Simulation summary

r²SCAN run on SiO2 on strained Si0.75Ge0.25(110), lattice-matched in-plane to Si, Si dangling bond (backed by three Si, a centre of the Pb family) near the interface, 0.9 Å into the Si0.75Ge0.25 from interface 1, total charge +1, reaction: Si-H + H in a bond of the channel → bare Si + H2 (remark: one path at one site in one model; only H's modes are counted; the same calculation in HSE06 missed its lab check) finished: ΔE_ZPE‡ (forward, H) = -0.073 eV, zero-point correction to the forward migration or reaction barrier for ²H = -0.052 eV, zero-point energy correction to the reverse barrier for hydrogen = -0.015 eV, ΔE_ZPE,rev (D) = -0.010 eV, ΔE_ZPE (reaction, H) = -0.058 eV, change in reaction energy due to zero-point energy, deuterated = -0.041 eV
r²SCAN run on Si dangling bond backed by two C and one N near the nitrided SiO2/4H-SiC(11-20) interface, 0.6 Å into the 4H-SiC from interface 2, total charge 0, reaction: Si• + H2O → Si-OH + H (remark: one path at one site in one model; the bonds that change differ from those named; an end point may not be fully relaxed; the reactants have a lower arrangement; only H's modes are counted; not checked against measurements) finished: ΔE_ZPE‡ (forward, H) = -0.175 eV, zero-point correction to the forward migration or reaction barrier for ²H = -0.123 eV, zero-point energy correction to the reverse barrier for hydrogen = 0.054 eV, ΔE_ZPE,rev (D) = 0.038 eV, ΔE_ZPE (reaction, H) = -0.229 eV, change in reaction energy due to zero-point energy, deuterated = -0.162 eV